Calculated properties

## aqueous conversion of [Zn(HPO4)(H2O)5] (octahedral, singlet, ligand bound by 1 phosphoryl O, protonated at phosphoryl O) to [Zn(HPO4)(H2O)4] (trigonal bipyramidal, singlet, ligand bound by 1 phosphoryl O, protonated at phosphoryl O), balanced by liquid water; ligand, in any protonation state: phosphate
PBE0-D3(BJ)/SMD//B3LYP-D4 with no outer waters results
remark: not checked against measurements
ΔG⦵ at 25 °C: 4.4 kJ mol⁻¹

## aqueous conversion of [Co(CH2N5)(OH)(H2O)3] (trigonal bipyramidal, quartet, ligand bound by 1 ring N) to [Co(CH2N5)(OH)(H2O)2] (tetrahedral, quartet, ligand bound by 1 ring N), balanced by liquid water; ligand, in any protonation state: 5-aminotetrazolate
ωB97M-V/SMD//B3LYP-D4 with no outer waters results
remark: not checked against measurements
ΔG⦵ at 25 °C: 1.9 kJ mol⁻¹

## aqueous conversion of [HfCl(OH)2(H2O)4]⁺ (pentagonal bipyramidal, singlet) to [HfCl(OH)2(H2O)3]⁺ (octahedral, singlet), atom balance closed with H2O(liq)
PBE0-D3(BJ)/SMD//B3LYP-D4 with no outer waters results
remark: not checked against measurements
ΔG⦵ at 25 °C: -16.1 kJ mol⁻¹

## aqueous conversion of [SiO(C3H4O3)(OH)2]²⁻ (tetrahedral, singlet, ligand bound by 1 alcohol O) to [Si(C3H4O3)(OH)4]²⁻ (trigonal bipyramidal, singlet, ligand bound by 1 alcohol O), balanced by liquid water; ligand, in any protonation state: L-lactate
ωB97M-V/SMD//B3LYP-D4 with no outer waters results
remark: not checked against measurements
ΔG⦵ at 25 °C: 14.4 kJ mol⁻¹